* cubic NiAl [#221], under (112)[11-1] shear, all other stress components relaxed: GGA-PBEsol true (Cauchy) shear stress when sheared by 1.4% 0.74 GPa, true (Cauchy) shear stress when sheared by 3.5% 1.98 GPa, true (Cauchy) shear stress when sheared by 7% 4.32 GPa, true (Cauchy) shear stress when sheared by 10.5% 6.96 GPa